Experimentally, MnTi4(PO4)6 (R-3) has a density of 3.083 g/cm³ (single crystal, calculated from X-ray cell, X-ray diffraction). When MnTi4(PO4)6 (R-3) is calculated with r²SCAN+U, the G is 57.3 GPa, the modulus of elasticity in tension is 148 GPa, the Poisson coefficient is 0.29, the density is 3.04 g/cm3, the modulus of hydrostatic compression is 112 GPa and the universal anisotropy is 0.29.

We ran r²SCAN on RuIrO4 (I41md) and found that its G is 109 GPa, its modulus of elasticity in tension is 291 GPa, its Poisson coefficient is 0.33, its density is 9.38 g/cm3, its modulus of hydrostatic compression is 278 GPa and its universal anisotropy is 3.0.

We ran r²SCAN on TiNi6Ga (P4/mmm) and found that its G is 94.7 GPa, its modulus of elasticity in tension is 247 GPa, its Poisson coefficient is 0.30, its density is 8.70 g/cm3, its modulus of hydrostatic compression is 210 GPa and its universal anisotropy is 1.0.

We ran r²SCAN on ScHf (Pmmn) and found that its G is 44.8 GPa, its modulus of elasticity in tension is 113 GPa, its Poisson coefficient is 0.27, its density is 7.98 g/cm3, its modulus of hydrostatic compression is 80.7 GPa and its universal anisotropy is 0.06.

We ran r²SCAN on MnP-type palladium monogermanide and found that its G is 52.0 GPa, its modulus of elasticity in tension is 138 GPa, its Poisson coefficient is 0.33, its density is 9.21 g/cm3, its modulus of hydrostatic compression is 137 GPa and its universal anisotropy is 1.4.

When La2Ag3Zn (Pmm2) is calculated with r²SCAN, the G is 19.2 GPa, the modulus of elasticity in tension is 51.9 GPa, the Poisson coefficient is 0.35, the density is 7.62 g/cm3, the modulus of hydrostatic compression is 52.7 GPa and the universal anisotropy is 0.56.

When SrCuScS3 (P21/m) is calculated with r²SCAN, the G is 38.5 GPa, the modulus of elasticity in tension is 96.4 GPa, the Poisson coefficient is 0.25, the density is 3.88 g/cm3, the modulus of hydrostatic compression is 64.1 GPa and the universal anisotropy is 0.43.

We ran r²SCAN on Pb2SmAl3O8 (Pn-3m) and found that its G is 50.8 GPa, its modulus of elasticity in tension is 132 GPa, its Poisson coefficient is 0.30, its density is 5.98 g/cm3, its modulus of hydrostatic compression is 108 GPa and its universal anisotropy is 0.64.

We ran r²SCAN+rVV10 on C10H12N2O7 (P1) and found that its G is 9.5 GPa, its modulus of elasticity in tension is 24.8 GPa, its Poisson coefficient is 0.30, its density is 1.67 g/cm3, its modulus of hydrostatic compression is 15.8 GPa and its universal anisotropy is 7.2.

We ran r²SCAN on Ni2Zn5 (P4/mbm) and found that its G is 45.1 GPa, its modulus of elasticity in tension is 121 GPa, its Poisson coefficient is 0.34, its density is 8.04 g/cm3, its modulus of hydrostatic compression is 127 GPa and its universal anisotropy is 2.1.

When YPt2Si (Pnma) is calculated with r²SCAN, the G is 54.5 GPa, the modulus of elasticity in tension is 147 GPa, the Poisson coefficient is 0.34, the density is 12.1 g/cm3, the modulus of hydrostatic compression is 152 GPa and the universal anisotropy is 1.0.

We ran r²SCAN on ScMgZr2O (P4/mmm) and found that its G is 49.9 GPa, its modulus of elasticity in tension is 130 GPa, its Poisson coefficient is 0.31, its density is 4.93 g/cm3, its modulus of hydrostatic compression is 112 GPa and its universal anisotropy is 0.65.